| Formula | Symmetry | Functional | Result |
|---|---|---|---|
| RbTl2GeS3 | C2/m | r2SCAN+rVV10 | hole mass (at 5° from the normal to the ab plane) 0.72 m_e; hole mass (along b) 3.1 m_e; hole mass (at 5° from a) 6.4 m_e |
| Sc3Ni4Sn4 | Immm | DFT (r2SCAN) | formation energy -0.42 eV per atom |
| NiSc7Br12 | R-3 | r2SCAN+rVV10 | gap slope with pressure -14.8 meV/GPa; computed gap slope with log volume 0.47 eV; computed least direct gap slope with log volume -0.57 eV; log moment slope with log volume 0.02; hydrostatic bulk modulus 32.0 GPa |
| Sc5CuGa4 | P4/mmm | DFT (r2SCAN) | electrons per atom (filled shells, Sc 3d) 1.9; band centre from the Fermi level (filled shells, Sc 3d) -1.91 eV; electrons per atom (filled shells, Cu 3d) 9.7; band centre from the Fermi level (filled shells, Cu 3d) -3.38 eV; electrons per atom (filled shells, Ga 4s) 1.2; band centre from the Fermi level (filled shells, Ga 4s) -6.68 eV |
| GeB3 | Imma | DFT (r2SCAN) | electron density of states mass 1.6 m_e; effective density of conduction states at 300 K 4.9e+19 per cm³; distance to the next conduction band 0.41 eV; hole mass 0.95 m_e; hole density of states mass 2.1 m_e; effective density of valence states at 300 K 7.4e+19 per cm³ |
| CaCuSi2 | Cmcm | DFT (r2SCAN) | interband ε2 (3 eV) 15; interband ε2 (5 eV) 8.7 |
| Cs2SrMnCl6 | Fm-3m | r2SCAN+U+rVV10 | computed least direct gap 4.87 eV |
| Zr5CoSn3 | P63/mcm | DFT (r2SCAN) | states at Fermi level with spin-orbit coupling 0.72 per eV per atom |